Calculated properties

AlFe2Si (space group P2_1)
functional: DFT-r2SCAN
rigidity modulus: 100 GPa
Young modulus: 250 GPa

Ca5MgFe4C14O40 (space group P-1)
functional: r2SCAN+U
calculated band gap: 2.37 eV

NaLiLu2N8O24 (space group P1)
functional: HSEsol
calculated min. direct gap: 5.36 eV
crystal density: 2.39 g/cm^3
formation energy with respect to competing phases: 4 meV per atom

VOSe (space group P2/m)
functional: r2SCAN+rVV10
remark: the magnetic order is undecided
magnetic moment: 0.35 μB per atom

TiIn2CaO6 (space group Ibca)
functional: DFT-r2SCAN
crystal density: 5.43 g/cm^3
formation energy with respect to competing phases: 129 meV per atom
E_coh: 5.38 eV/atom

SbAs (space group R-3m)
functional: r2SCAN+rVV10
magnetic moment: 0.00 μB per atom

δ-Al3FeSi2 (001) surface (space group Pbcn), no spin
functional: DFT-r2SCAN
γ_surf: 1.43 J m⁻²

Li2CaPaF8 (space group I-4)
functional: r2SCAN+rVV10
formation energy: -3.88 eV/atom

ZrIn2 (space group I41/amd)
functional: DFT-r2SCAN
magnetic moment: 0.00 μB per atom

Co2Fe2B (space group Cmcm)
functional: DFT-r2SCAN
maximum local moment m_max: 2.98 μ_B
volume magnetization μ_0M: 2.03 T
abs((N_↑ − N_↓)/(N_↑ + N_↓)) at E_F: 54 %
energetic preference for ferromagnetism over the lowest-lying alternative ordering: 7 meV per magnetic atom
expt.: Co2Fe2B (amorphous): saturation magnetisation = 1.499 T

AlMn2NiLi2O8 (space group C2/m)
functional: DFT-r2SCAN
maximum local moment m_max: 2.52 μ_B
volume magnetization μ_0M: 0.00 T
energetic preference for ferromagnetism over the lowest-lying alternative ordering: -2 meV per magnetic atom

BaClF5 (001) surface (space group P2_1/m)
functional: DFT-r2SCAN
E_vac − E_VBM: 8.84 eV

Fe2Mn (102) surface (space group I4/mmm)
functional: DFT-r2SCAN
workfunction: 4.23 eV

Bi2Sn3 (space group R-3m)
functional: r2SCAN+rVV10
mean atomic volume: 36.1 A^3/atom

Pt7Pd (space group Fm-3m), no spin
functional: DFT-r2SCAN
crystal density: 20.08 g/cm^3
E_coh: 5.50 eV/atom
Fermi-level density of states: 1.894 per eV per atom

Fe6Sc3YSi2 (space group P3m1), double counting: fixed, bands: pbesol, kelvin: 600
functional: PBEsol+DMFT at 600 K with a fixed double counting
share of the density of states projected onto magnetic ions at the poorer gap edge in dynamical mean-field theory (0 if there is no gap or a wide band sets it): 0.00 %

L10 CuNi
functional: DFT-r2SCAN
maximum local moment m_max: 0.37 μ_B
volume magnetization μ_0M: 0.19 T
abs((N_↑ − N_↓)/(N_↑ + N_↓)) at E_F: 57 %
energetic preference for ferromagnetism over the lowest-lying alternative ordering: 7 meV per magnetic atom

ZnSi2O5 (space group P21/c)
functional: DFT-r2SCAN
magnetic moment: 0.00 μB per atom

V3NaO6 (space group P6_3/m)
functional: DFT-r2SCAN
bulk modulus: 173 GPa

Co2Mn2C (space group P4/mmm)
functional: DFT-r2SCAN
maximum local moment m_max: 3.04 μ_B
volume magnetization μ_0M: 1.94 T
abs((N_↑ − N_↓)/(N_↑ + N_↓)) at E_F: 11 %
energetic preference for ferromagnetism over the lowest-lying alternative ordering: 98 meV per magnetic atom

CuBi2Cs3S5 (space group R3m)
functional: r2SCANh
mean atomic volume: 29.1 A^3/atom

ZnInTe (space group P-4m2)
functional: r2SCAN+rVV10
mean atomic volume: 27.8 A^3/atom

Cr3LaAs3 (space group C2/c)
functional: r2SCAN+rVV10
mean atomic volume: 19.0 A^3/atom

OsZrSi (space group P-62m)
functional: r2SCAN, harmonic
lowest Γ-point optical phonon frequency (r2SCAN, negative if imaginary): 98 1/cm
maximum Γ-point phonon frequency ω_max (r²SCAN, no non-analytic term correction): 403 1/cm
softest cell-doubling zone-boundary phonon in r2SCAN (imaginary frequencies given as negative): -70 1/cm
r2SCAN most negative phonon frequency (0 if no imaginary modes): -70 1/cm
maximum phonon energy ħω_max (r²SCAN): 421 1/cm